Q: What does HSE06 ΔSCF on r2SCAN+rVV10 geometries give for a Hf atom (in Cl3Hf; bonded to 3 Cl, and to 3 O of the surface) of reacted HfCl4 (split into Cl3Hf (on Hf and O) and Cl (on Hf)) on (1̄11)-oriented monoclinic HfO₂ after surface hydroxylation (2.3 × 10¹⁴ terminal and 2.3 × 10¹⁴ bridging OH groups/cm²) (θ = 0.76 nm⁻²) (remark: its lab check passed, but had no case like this; its calibration, in a metal, may not carry over; other products may be lower; less sure for a transition metal in a compound)?
A: The Hf 4f7/2 BE (vs. E_vac of the adsorbate-free surface, one-point calibration to experiment) is 21.92 eV.